{"formula": "MgZn3S2Se2", "sg": "P3m1", "case": "same cell size and shape as CdZn3S2Se2", "xc": "HSEsol", "theoretical band gap [eV]": 2.49}
{"formula": "Au2Zn", "sg": "I4/mmm", "xc": "r2SCAN meta-GGA", "remark": "without LO-TO splitting", "top optical phonon [cm-1]": 171}
{"formula": "Mg4Zn2S4TeSe", "sg": "Cm", "xc": "optB86b-vdW", "mean electron mass [m_e]": 0.21}
{"formula": "Cd2ZnS2Te", "sg": "P3m1", "xc": "Stillinger-Weber (force field)", "shear modulus (Hill average) [GPa]": 32.75, "Young's modulus (Hill average) [GPa]": 84.71, "elastic constant C11 [GPa]": 120.9, "elastic constant C12 [GPa]": 51.20, "elastic constant C13 [GPa]": 40.37, "elastic constant C33 [GPa]": 110.6}
{"formula": "Pd4Mg3Al", "sg": "I4/mmm", "xc": "PET-OMat-S (machine-learned potential)", "lowest optical phonon at the zone centre (negative if imaginary) [cm⁻¹]": 96.15}
{"formula": "Y2Pd4AlGa3", "sg": "Amm2", "xc": "optB86b-vdW", "density of states within about 0.2 eV of the Fermi level [states/eV per atom]": 0.677}
{"formula": "SrGaN", "sg": "P4/nmm", "case": "-3% uniaxial strain along [100], other dimensions held", "xc": "r²SCAN+D3(BJ)", "density of states within about 0.2 eV of the Fermi level [states/eV per atom]": 0.170, "energy relative to the unstrained cell [meV/atom]": 5.904, "uniaxial stress, positive in tension [GPa]": -3.531}
{"formula": "BaSrScAsO6", "sg": "F-43m", "xc": "r²SCAN+D3(BJ)-ATM", "mean electron mass [m_e]": 0.56}
{"formula": "YNbN2", "sg": "R-3m", "xc": "SG4", "volume [Å³/atom]": 11.9}
{"formula": "Li3InAl2Se6", "sg": "I-4", "xc": "DFT-LDA", "mean electron mass [m_e]": 0.26}
{"formula": "CaNiZnAl2", "sg": "I4mm", "xc": "r2SCAN meta-GGA", "remark": "without LO-TO splitting", "top optical phonon [cm-1]": 319}
{"formula": "Pb2ZnSeS2", "sg": "C2/c", "xc": "AM05", "remark": "doubtful", "mean electron mass [m_e]": 0.26}